the gas-phase ion-pair formation e⁻ + CF2ClI → CFClI⁺ + F⁻ + e⁻
functional: CCSD(T)//ωB97X-D3(BJ)
remark: not checked against measurements
thermochemical reaction threshold ΔE(0 K): 9.33 eV

HfZrO4 in Pc, interstitial O next to interstitial O, polar orthorhombic phase, Hf and Zr in alternate (001) planes, charge +1, spin 1/2, about C1 symmetry, nucleus: O with 1 O at 1.43 Å, 2 Hf at 2.08 to 2.15 Å and 1 Zr at 2.74 Å, part of the defect, 3.2 Å from the atom with the most spin
functional: DFT-HSE06
remark: this charge is never the stable one
N_p↑ − N_p↓ in the atom's PAW sphere: 0.025 electrons